Simulation summary

cubic Al2CuRh [No. 225], +2.25% shear strain between [001] and [110] | GGA-PBE | average nearest-neighbor distance: 2.569 Å | shortest Al–neighbor distance in the first coordination shell: 2.567 Å | distance from aluminum to the furthest atom in its first coordination sphere: 2.630 Å
tetragonal ordered In0.6Ga0.4P [No. 119], +2.4% uniaxial strain along [100] | LDA | orientationally averaged effective hole mass (harmonic average): 0.162 mₑ | E(ε) − E(0): 4.196 meV/atom | σ (uniaxial, tension positive): 2.411 GPa